DFT results

Q: What does MACE-MPA-0 (machine-learned potential) give for the β-SrSi$_{2}$ (110) surface (14.0 Å thin film)?
A: The surface energy γ is 0.67 J m⁻².

Q: What does PET-OMat-S (machine-learned potential) give for the CrF$_{3}$ (10$\bar{1}$0) surface (R$\bar{3}$c) (4.3 Å thin film)?
A: The surface energy γ is 0.56 J m⁻².